{"compound": "polar o-Hf₀.₅Zr₀.₅O₂ with 3.12% of the cations replaced by Sr and 1.56% of the O sites left vacant as compensation", "system": "coherent with the (111) plane of the polar phase at +1% biaxial strain, in its own most stable orientation, one SQS supercell (Zr₁₆Hf₁₅SrO₆₃)", "method": "HSE06 on r2SCAN+rVV10 geometries", "remark": "not checked against measurements", "highest filled level relative to the polar Pca21 film's (aligned at the anions) [eV]": 0.00, "lowest empty level relative to the polar Pca21 film's (aligned at the anions) [eV]": 0.00}
{"compound": "a single Zn adatom on bare tetragonal W2N(001), of the β-Mo2N type", "method": "transition-state theory on r2SCAN+rVV10 with rev-vdW-DF2's prefactor", "remark": "this method missed its lab check on barriers; the slab's magnetism may be an artefact; the surface is metastable, as it has a lower form", "rate per path of hopping in the easiest direction (25 °C) [s⁻¹]": 0.22, "rate per path of hopping in the easiest direction (100 °C) [s⁻¹]": 140, "rate per path of hopping in the easiest direction (250 °C) [s⁻¹]": 230000, "rate per path of hopping in the easiest direction (400 °C) [s⁻¹]": 1.4e+07}
{"compound": "rutile SnO2", "space_group": "P42/mnm", "system": "Se on O's site, neutral, Se relaxed off the site, 1e20 defects/cm³", "method": "r2SCAN + T-matrix and Boltzmann transport", "remark": "this method missed its lab check", "mean phonon-defect scattering rate from the mass change alone (1.5 THz) [ns⁻¹]": 0.26, "mean phonon-defect scattering rate from the mass change alone (2 THz) [ns⁻¹]": 0.99, "mean phonon-defect scattering rate from the mass change alone (3 THz) [ns⁻¹]": 24, "mean phonon-defect scattering rate from the mass change alone (4 THz) [ns⁻¹]": 15, "mean phonon-defect scattering rate from the mass change alone (6 THz) [ns⁻¹]": 24, "mean phonon-defect scattering rate from the mass change alone (8 THz) [ns⁻¹]": 27}
{"compound": "MgAl2O4 spinel", "space_group": "Fd-3m", "system": "vanadium (V, which isn't a vacancy) on Al's site", "method": "r2SCAN", "distance from the V atom to its nearest neighbour, O (charge 0) [Å]": 2.00, "displacement of the V atom from the lattice site (charge 0) [Å]": 0.00, "distance from the V atom to its nearest neighbour, O (charge -1) [Å]": 2.11, "displacement of the V atom from the lattice site (charge -1) [Å]": 0.00}
{"compound": "amorphous ternary oxide containing indium and zinc in a mole ratio of 5 to 1", "system": "In atom (bonded to 5 O; 3.96 Å from the defect) at an O vacancy holding two H (charge 0; as two H on metals; the missing O was bonded to 3 In; nearest metals In at 1.8 Å, In at 2.2 Å, In at 2.3 Å, In at 3.1 Å and In at 3.3 Å)", "method": "LAK on r2SCAN geometries", "remark": "such values missed their lab check, which had only other elements; a learned potential made the glass; includes a lasting rearrangement of the glass", "quadrupole coupling C_Q of ¹¹⁵In [MHz]": -153}
{"compound": "amorphous In-Ga-Zn-O (In:Ga:Zn = 4:1:1)", "system": "O atom (bonded to 1 In, 2 Ga and 1 Zn; 3.85 Å from the defect) at interstitial H (charge -1; as a hydroxyl; nearest metals Zn at 2.4 Å, In at 2.6 Å, In at 2.7 Å, In at 3.0 Å and In at 3.3 Å)", "method": "HSE06 on r2SCAN geometries", "remark": "such values missed their lab check; a learned potential made the glass; metals trap two of the electrons, and in HSE06 such forms are almost never as stable as charge +1; includes a lasting rearrangement of the glass", "quadrupole coupling C_Q of ¹⁷O [MHz]": 3.38}
{"compound": "ZnTe", "space_group": "F4̄3m, #216", "system": "vacancy on the zinc sublattice (VZn), energetically preferred configuration in each charge state", "method": "HSE06", "remark": "not checked against measurements", "transition level above valence band (-1/-2) [eV]": 0.46, "pressure coefficient of the transition level's height above the valence band (-1/-2) [meV/GPa]": -5, "pressure coefficient of the transition level's depth below the conduction band (-1/-2) [meV/GPa]": 114}
{"compound": "Si_C near the 4H-SiC(11̄00)/SiO₂ interface", "system": "5.6 Å into the 4H-SiC from interface 2, at a site bonded to 4 Si, Fermi level at the VBM of 4H-SiC, against Si and graphite", "method": "HISS", "remark": "one site in one model; not checked against measurements", "formation energy (charge +2) [eV]": 4.01, "formation energy (charge +1) [eV]": 3.87, "formation energy (charge 0) [eV]": 4.37}
{"compound": "interstitial oxygen in low-density amorphous InGaZnO₄ (5.53 g/cm³)", "system": "charge 0, as a peroxide ion, with O bonded to Zn at 2.00 Å, In at 2.16 Å, and O bonded to Zn at 2.06 Å, Zn at 2.11 Å, In at 2.28 Å", "method": "r2SCAN", "remark": "a learned potential made the glass", "O-O bond length [Å]": 1.486, "highest harmonic wavenumber of the defect's atoms, with the host held [cm-1]": 881, "mean Bader charge of that O [e]": -0.70}
{"compound": "MoO₂Cl–Cl bond-breaking step MoO₂Cl₂* → MoO₂Cl* + Cl* on Si-terminated Mo₃Si(110) with 7.4 CH₃ nm⁻² preadsorbed", "system": "A = 1.35 nm²", "method": "harmonic transition-state theory on rev-vdW-DF2", "remark": "this method missed its lab check on clean surfaces' barriers; the layer has a lower arrangement that the search missed; the saddle has no imaginary mode on a rigid slab; the surface itself rearranges; the layer rearranges into a higher form than its reference, and a lower one may exist; may be too fast, as any rise to the separated fragments isn't counted", "log10 of the reaction probability per collision from the gas (300 °C, if the layer doesn't block it)": -2.1}
{"compound": "wurtzite AlN", "system": "aluminum-site germanium adjacent to aluminum-site boron (GeAl–BAl), charge -1, Cs symmetry, atom: the defect's B, with 3 N as neighbours", "method": "r2SCAN", "on-site force constant (stiffest axis, with all other atoms held) [eV/Å²]": 46.2, "on-site force constant (middle axis, with all other atoms held) [eV/Å²]": 22.2, "on-site force constant (softest axis, with all other atoms held) [eV/Å²]": 12.9}
{"compound": "MgZn₃Se₄", "space_group": "P4̄3m, #215", "system": "zinc-site gallium (GaZn), ordered phase of the alloy", "method": "DD-RSH-CAM", "distance from the Ga atom to its nearest neighbour, Se (charge +1) [Å]": 2.42, "displacement of the Ga atom from the lattice site (charge +1) [Å]": 0.00, "distance from the Ga atom to its nearest neighbour, Se (charge -1) [Å]": 2.59, "displacement of the Ga atom from the lattice site (charge -1) [Å]": 1.57}
{"compound": "HfZrO₄", "space_group": "Pc, #7", "system": "hafnium-site silver (AgHf), total spin moment of 1 μB in the 0 charge state and 0 μB in the -1 charge state", "method": "r2SCAN", "remark": "the host also self-traps holes; such barriers missed their lab check, and real ones can be far lower", "classical capture barrier from the configuration-coordinate curves (hole capture at charge -1) [eV]": 0.00, "Marcus capture barrier (hole capture at charge -1) [eV]": 0.01}
{"compound": "CoCl2 adsorbed on Al/Co-terminated CoAl(110) precovered with 6.6 CH3 per nm²", "system": "0.91 nm² cell", "method": "optB88-vdW//rev-vdW-DF2", "remark": "the same calculation in rev-vdW-DF2 missed its lab check on clean surfaces; the layer rearranges into a higher form than its reference, and a lower one may exist; it may split as it lands", "change in adsorption energy from the clean surface (positive if weaker) [eV]": 0.80}
{"compound": "the reaction 3 Ni(tmeda)Cl2(g) + 7 AlI3(g) → Ni3Al(s) + 6 AlClI2(g) + 3 tmeda(g) + 9/2 I2(g)", "system": "tmeda: tetramethylethylenediamine", "method": "rev-vdW-DF2", "remark": "this method missed its lab check, putting depositions too far uphill", "electronic reaction energy [eV]": 2.47, "reaction free energy with each gas at 1 bar (200 °C) [eV]": -0.78, "reaction free energy with each gas at 1 bar (300 °C) [eV]": -1.37, "reaction free energy with each gas at 1 bar (400 °C) [eV]": -1.97}
{"compound": "cubic Y₂O₃", "system": "oxygen-site nitrogen (NO), charge +4, C1 symmetry, local vibrational mode: the 3rd highest of 3, mostly of atoms other than the defect's N", "method": "PBEsol at r2SCAN's lattice", "remark": "its lab check passed, but had no case like this", "harmonic wavenumber [cm-1]": 680}
{"compound": "Si_C near the 4H-SiC(0001)/Al₂O₃ interface", "system": "Al₂O₃ on C-face 4H-SiC(0001̄), interface 2, 5.8 Å deep in the 4H-SiC, site with 4 Si neighbours", "method": "TASK", "remark": "one site in one model; the same calculation in HSE06 missed its lab check", "transition level above valence band of 4H-SiC (+1/0) [eV]": 0.08}
{"compound": "TiSi₂", "space_group": "Cmcm, #63", "system": "interstitial boron diffusion, via kick-out of Si by B, along [010], the slowest diffusion direction", "method": "r2SCAN+rVV10 + harmonic transition-state theory on rescaled r2SCAN geometries and vibrations", "remark": "not checked against measurements; one hop wasn't confirmed by a DFT saddle, so a barrier may be higher; most of the impurity would be trapped at vacancies, so a measured diffusivity would be lower; reaching this path from the most stable site may cost more", "log10 of the diffusivity in m²/s (100 °C)": -27.6, "log10 of the diffusivity in m²/s (400 °C)": -17.6, "log10 of the diffusivity in m²/s (800 °C)": -12.9, "activation energy of diffusion (Arrhenius slope at 400 °C) [eV]": 1.66, "log10 of the diffusion prefactor D0 in m²/s (400 °C)": -5.1}
{"compound": "baddeleyite-type HfO₂", "system": "hafnium-site tin adjacent to hafnium-site lanthanum (SnHf–LaHf), charge 0, spin 1/2, about C1 symmetry, nucleus: La with 7 O at 2.23 to 2.48 Å, part of the defect, 4.45 Å from the atom with the most spin", "method": "HSE06", "remark": "the isotropic part lacks core polarization", "principal ¹³⁹La hyperfine value (smallest in size) [MHz]": 62.7, "principal ¹³⁹La hyperfine value (middle in size) [MHz]": 63.1, "principal ¹³⁹La hyperfine value (largest in size) [MHz]": 135}
{"compound": "intermediate minimum on the potential energy surface for the gas-phase ligand exchange TaH₂Cl₃ + BH₃ → TaH₃Cl₂ + BH₂Cl", "system": "spin multiplicity 1, containing both the breaking and the forming bonds", "method": "ωB97X-D3(BJ)", "Ta-Cl distance (bond that the reaction breaks) [Å]": 2.60, "Ta-Cl Mayer bond order (bond that the reaction breaks)": 0.45, "B-H distance (bond that the reaction breaks) [Å]": 1.27, "B-H Mayer bond order (bond that the reaction breaks)": 0.64, "Ta-H distance (bond that the reaction forms) [Å]": 2.02, "Ta-H Mayer bond order (bond that the reaction forms)": 0.31}
{"compound": "clausthalite (PbSe)", "system": "selenium-site oxygen (OSe), using elemental reference phases for the atomic chemical potentials", "method": "HSE06", "remark": "not checked against measurements", "formation energy with Fermi level in mid gap [eV]": -0.06, "most stable charge with Fermi level in mid gap [e]": 0.00, "formation energy with Fermi level at valence band top (charge 0) [eV]": -0.06}
{"compound": "amorphous In-Ga-Zn oxide (In:Ga:Zn = 1:1:2)", "system": "Ga atom (bonded to 4 O; 3.74 Å from the defect) at an O vacancy (charge 0; the missing O was bonded to 1 Ga and 3 Zn; nearest metals Ga at 1.4 Å, Zn at 1.7 Å, Zn at 1.7 Å, Zn at 2.3 Å and Zn at 3.3 Å)", "method": "r2SCAN", "remark": "such values missed their lab check; a learned potential made the glass", "quadrupole coupling C_Q of ⁷¹Ga [MHz]": 22.1, "field-gradient asymmetry η": 0.58}
{"compound": "amorphous ternary oxide containing indium and gallium in a mole ratio of 1 to 5", "system": "Ga atom (bonded to 4 O and 1 H; to 5 O without the defect; 1.75 Å from the defect) at an O vacancy holding one H (charge -1; as H on metal; the missing O was bonded to 3 Ga; nearest metals Ga at 1.7 Å, Ga at 1.8 Å, Ga at 2.2 Å, In at 3.2 Å and Ga at 3.4 Å)", "method": "LAK on r2SCAN geometries", "remark": "such values missed their lab check; a learned potential made the glass; metals trap two of the electrons, and in HSE06 such forms are almost never as stable as charge +1", "quadrupole coupling C_Q of ⁷¹Ga [MHz]": 7.6}
{"compound": "amorphous In-Ga-Zn-O (In:Ga:Zn = 2:1:3)", "system": "Zn atom (neighbours O at 1.90, 1.98, 1.99 and 2.04 Å; nearest metal Zn at 2.82 Å; 2.39 Å from the defect) at an O vacancy (charge +2; the missing O was bonded to 2 In and 1 Zn; nearest metals Zn at 2.4 Å, Zn at 2.6 Å, In at 2.7 Å, In at 3.0 Å and In at 3.1 Å)", "method": "LAK on r2SCAN geometries", "remark": "such values missed their lab check; a learned potential made the glass", "quadrupole coupling C_Q of ⁶⁷Zn [MHz]": -21.4, "field-gradient asymmetry η": 0.15}